| formula | case | theory | theoretical gap at face [eV] |
|---|---|---|---|
| (001)-oriented high-temperature germanium diselenide surface | outermost layer 3 Se, subsurface 2 Se | r2SCAN+rVV10 | 1.85 |